Simulation summary

According to r2SCAN, BaAu6Al4 [P1] has a states at the Fermi level of 0.26 per eV per atom.
According to r2SCAN, Nb4Cr2C3P3 [C2/c] has a states at the Fermi level of 0.38 per eV per atom.
According to r2SCAN, Ce2PaO6 [Immm] has a states at the Fermi level of 0.52 per eV per atom.
At the r2SCAN level, Y3Ru2Ge7 [Cmmm] shows a states at the Fermi level of 0.37 per eV per atom.
According to r²SCAN+rVV10, Cr2RhTe6 [P-31m] has a states at the Fermi level of 0.48 per eV per atom.
At the r2SCAN level, La2Pd4InAl3 [P-4m2] shows a states at the Fermi level of 0.67 per eV per atom.
At the r2SCAN level, YFe2As2 [I4/mmm] shows a states at the Fermi level of 0.30 per eV per atom.
At the r2SCAN level, PtGe [P63/mmc] shows a states at the Fermi level of 0.41 per eV per atom.
At the r2SCAN level, Rh4PdPt3 [C2/m] shows a states at the Fermi level of 1.66 per eV per atom.
According to r2SCAN, skutterudite LaOs4P12 has a states at the Fermi level of 0.30 per eV per atom.
According to r2SCAN, MoPd4Au [Pmmm] has a states at the Fermi level of 0.58 per eV per atom.
According to r2SCAN, Y6CuAg5 [Immm] has a states at the Fermi level of 0.56 per eV per atom.